compound, space group, method, remark, net spin moment [μB/atom], experiment
F8LiSrW, No. 82, r²SCAN+U, -, 0.09, -
AsBe2CaP, No. 10, DFT-r2SCAN, -, 0.00, -
InSrZn, No. 187, DFT-r2SCAN, -, 0.00, -
Cr2MnO6, No. 136, r²SCAN+rVV10, -, 0.78, -
B2RuTa2, No. 139, DFT-r2SCAN, -, 0.00, -
WCo2B3, P21/m, DFT-r2SCAN, the magnetic order is undecided, 0.00, -
SrIr3Ge2, P6/mmm, DFT-r2SCAN, -, 0.00, -
BLuNi4, No. 191, DFT-r2SCAN, -, 0.00, -
Ni2SiTh, No. 63, DFT-r2SCAN, -, 0.00, -
EuH8Tc, No. 126, DFT-r2SCAN, -, 0.60, -
potassium tellurite, No. 147, r²SCANh, -, 0.00, -
iron(II) fluoride, No. 60, DFT-PBE, -, 0.00, "FeF2 (amorphous): saturation moment per atom 1.3 μB (film, approximate; saturated at high field, below 21 K, magnetization)"
FeIr, No. 221, DFT-r2SCAN, -, 0.00, -
HgHfO3, R-3c, r²SCAN+rVV10, -, 0.00, -
AsCrTi, No. 139, DFT-r2SCAN, -, 0.00, -
AlMnPt2, No. 139, DFT-r2SCAN, -, 1.09, -